{"compound": "SiH3CH3 adsorbed on Mo(110)", "method": "RPBE//rev-vdW-DF2", "remark": "the same calculation in rev-vdW-DF2 missed its lab check on binding energies; some starts fell apart, so it may be short-lived", "harmonic free energy of adsorption at 10 Pa (200 °C) [eV]": -0.02, "harmonic free energy of adsorption at 10 Pa (300 °C) [eV]": 0.24, "harmonic free energy of adsorption at 10 Pa (400 °C) [eV]": 0.49}
{"compound": "CH3CH(CH3)CH3 adsorbed on Al-terminated Al3Ta(110)", "method": "optB88-vdW//rev-vdW-DF2", "remark": "the same calculation in rev-vdW-DF2 missed its lab check on binding energies", "harmonic free energy of adsorption at 10 Pa (200 °C) [eV]": 0.66, "harmonic free energy of adsorption at 10 Pa (300 °C) [eV]": 0.88, "harmonic free energy of adsorption at 10 Pa (400 °C) [eV]": 1.09}